Simulation summary

1. monoclinic HfO2 (P21/c), interstitial Ir, charge +1, atom: Hf with 7 O at 2.08 to 2.24 Å and 1 Ir at 2.54 Å, 2.5 Å from the defect: PBEsol ΔSCF on r2SCAN geometries (remark: such values missed their lab check, which had only other elements; the frozen core may make Hf's shifts 10 to 20% too large) Hf 4f BE shift vs. pristine crystal -0.04 eV